Computed values

[r2SCAN+D3(BJ)] tellurium tetraiodide in P-1, Se_Te defect, 1-in-6 replacement (remark: doubtful: it includes the strain energy of another functional's geometry): substitution energy = 1.01 eV
[MACE-MPA-0 (machine-learned potential)] InGaPAs in Pmm2, S substituting for P (next to 2 Ga and 2 In), 1 in 8: substitution energy = -0.33 eV
[SevenNet-0+D3(BJ) (machine-learned potential)] Cu2ZnGeTe4 in I-42m, Ir substituting for Cu, 1 in 8: substitution energy = 0.48 eV
[PET-MAD-S 1.6 (machine-learned potential)] CaIrAl4Si2 in P4/mmm, Mg_Ca defect, 1-in-4 replacement: substitution energy = 2.24 eV
[DFT-r2SCAN] Hf4Zr3C2N5 in Cm, P_C defect (next to 3 Hf and 3 Zr), 1-in-6 replacement: substitution energy = 1.26 eV
[PET-OMat-S+D3(BJ) (machine-learned potential)] calcium fluoride in Fm-3m, Pb_Ca defect, 1-in-16 replacement: substitution energy = 4.99 eV
[PBEsol+D3(BJ)] BaLaCuSe3 in Pnma, Sr substituting for La, 1 in 8 (remark: doubtful: it includes the strain energy of another functional's geometry): substitution energy = 1.41 eV
[DFT-HSE06] Mg2Cd3S4Se in Imm2, P substituting for S (site 2 of 4), 1 in 20: substitution energy = 2.78 eV
[DFT-r2SCAN] Ti3NbRu3Co in Amm2, Al_Co defect, 1-in-4 replacement: substitution energy = 0.16 eV
[DFT-r2SCAN] ThRh2B2C in I4/mmm, S substituting for B, 1 in 10: substitution energy = 1.40 eV
[BLYP] Ni2AlO4 in I41/amd, Si_Al defect, 1-in-4 replacement (remark: doubtful: it includes the strain energy of another functional's geometry): substitution energy = 0.61 eV
[DFT-PBEsol] Mg5Sc3 in Cmmm, Zr_Sc defect (14-fold site), 1-in-12 replacement: substitution energy = 0.34 eV